DFT results

According to DFT-HSE06, an O vacancy (charge +1; the missing O was bonded to 1 In and 2 Ga; nearest metals Ga at 1.7 Å, In at 2.2 Å, Ga at 2.5 Å, Zn at 3.0 Å and Ga at 3.5 Å) in amorphous InGaZnO4 of low density (5.53 g/cm³) (remark: not checked against measurements; a learned potential made the glass; it may ionize in a larger cell) has an energy relative to the average of the two neighboring charge states (positive if this form is never stable) of 0.67 eV.